First-principles data

a-Al0.7B0.3O1.5 on GaN
functional: r²SCAN with hybrid band edges
remark: a learned potential made the glass
valence-band offset ΔE_v (barrier for holes): 1.66 eV

orthorhombic IrGe(001) contact on rock-salt MgO(100)
functional: r²SCAN+rVV10 with HSE06 band edges
remark: this method failed a lab check: a barrier's change between two metals on one substrate
Schottky barrier height for electrons: 3.15 eV
Schottky barrier height for holes: 3.54 eV

monolayer WS2 contacted by TiN(110)
functional: r²SCAN+rVV10
ideal work of separation (unrelaxed): 1.11 J m-2
interlayer distance: 2.55 Å
work function Φ of the contact: 3.07 eV
shift of the vacuum level caused by the 2D overlayer: 1.09 eV

I4/mmm TiAl3(001) on Fd-3m MgRh2O4(100)
functional: r²SCAN+rVV10
shortest interfacial contact distance: 1.77 Å
interface dipole barrier: -1.21 eV

vertical SnO/PtTeS heterostructure of monolayers
functional: r²SCAN+rVV10 with HSE06 band edges
remark: this method failed a lab check: barrier for holes
ΔE_v (bottom layer relative to the top layer): 0.173 eV

tetragonal Y2BiO2(101)/fcc Cu(111) interface, fit 4
functional: r²SCAN+rVV10
W_sep: 1.38 J m-2
shortest interfacial contact distance: 2.24 Å
Φ(film) − Φ(substrate): -1.36 eV

Ruddlesden-Popper Ba2ZrS4(001)/orthorhombic SrCaSn(100) interface
functional: r²SCAN+rVV10
W_sep: 0.914 J m-2
shortest interfacial contact distance: 2.71 Å
interface dipole barrier: 0.456 eV

Pm-3m RbHgF3(110) on P42/mnm SnO2(100)
functional: r²SCAN+rVV10
W_sep: 1.22 J m-2
shortest interfacial contact distance: 1.99 Å
interface dipole barrier: -0.666 eV

monolayer antimonene on Ta(110)
functional: r²SCAN+rVV10
ideal work of separation (unrelaxed): 1.72 J m-2
interlayer distance: 2.53 Å
work function Φ of the contact: 4.94 eV
shift of the vacuum level caused by the 2D overlayer: -0.620 eV

P63/mmc Mg(0001) on Pm-3m RuAl(111), fit 2
functional: r²SCAN+rVV10
W_sep: 3.34 J m-2
shortest interfacial contact distance: 2.52 Å
Φ(film) − Φ(substrate): -0.625 eV

Mo(110) in contact with HfC(001)
functional: r²SCAN+rVV10
W_sep: 3.44 J m-2
work of adhesion W_ad (at most 2γ_metal): 3.44 J m-2
Young–Dupré contact angle: 88.8 deg
interfacial distance: 1.77 Å

I4/m Zr5Te4(100) on P63/mmc YSF(0001)
functional: r²SCAN+rVV10 with HSE06 band edges
remark: this method failed a lab check: a barrier's change between two metals on one substrate
Schottky barrier height for electrons: 0.367 eV
Schottky barrier height for holes: 3.17 eV